Computed values

At the PET-OMat-S (machine-learned potential) level, MoAl3Cu2 in Imm2, #44 (remark: doubtful: the cell and its end members may not have kept one structure) shows a mixing energy relative to MoAl5 and MoCu5 in the R32 structure of -156.4 meV atom⁻¹.